Calculated properties

DFT-r2SCAN predicts that Hf2OsPdP2 (P-4m2) has a formation energy from the elements of -0.8 eV atom⁻¹.
DFT-PBEsol gives LaMnSb2 (P4/nmm) a net spin moment of 0.0 μB per atom.
r2SCAN+D3(BJ) gives tetragonal Sb₅Te₂ (I4/mmm, #139) a ρ_calc of 6.620 g/cm³, a mean nearest-neighbour distance of 3.026 Å, an a of 3.906 Å, a cell parameter along the c axis of 28.40 Å and a mean distance between the Sb site and its first-shell neighbors of 3.611 Å.
DFT (LDA) gives cubic Pd₆Cu₂B (Fm3̄m, #225) ((001)-plane biaxial strain: +3%, cell clamped out of plane) a computed energy gap of 0.0 eV.
DFT-HSE06 gives orthorhombic Ti₃Pt₂NiSi₃ (Imm2, #44) a computed energy gap of 1.3 eV.
DFT-PBEsol gives orthorhombic perovskite barium titanate (strained +1.5% in shear between [010] and [100]) an energy difference ΔE with respect to the unstrained lattice of 1.073 meV/atom and a shear stress of 1.807 GPa.
DFT-r2SCAN predicts that trigonal UBi₂O₆ (P3̄m1, #164) (ε_biax = +3% in the (0001) plane) has a hole effective mass mh* harmonically averaged over directions of 1.785 m₀, an energy difference ΔE with respect to the unstrained lattice of 18.36 meV/atom and an average in-plane stress (tensile positive) of 6.791 GPa.
rVV10 predicts that C6H3I3 (P212121) (at 3 GPa) (remark: without LO-TO splitting) has a highest Γ-point phonon frequency of 3113 cm^-1.